First-principles data

- Cu in #225, atomic B adsorbate on the (100)-oriented surface, B adsorbed at the step of unreconstructed (9 1̄ 1) (step line along [011], 11.4 Å terraces), one per 7.6 Å of step, bonded to 2 Cu of the step foot, 2 Cu of the terrace and 1 Cu of the step edge: DFT-PBEsol height above the unrelaxed step edge -1.01 Å, offset from the unrelaxed step edge towards the lower terrace 2.39 Å, shortest B-Cu distance 1.96 Å